DFT results

| compound | theory | remark | result |
|---|---|---|---|
| a-GaO<sub>1.09</sub>N<sub>0.27</sub> gate dielectric on Ge | r²SCAN | a learned potential made the glass; this method failed its lab check | dielectric layer mass density 5.069 g/cc; gate dielectric optical permittivity ε<sub>opt</sub> 3.848 |
| MoSi<sub>2</sub> (001)/HfSe<sub>2</sub> (0001) | r2SCAN+rVV10 | - | minimum distance across the interface d<sub>min</sub> 2.56 Å; interface dipole potential -0.44 eV |